First-principles data

1. CrO2 in Pnma, (100) surface, ending in O over Cr: r2SCAN surface energy 0.95 J/m²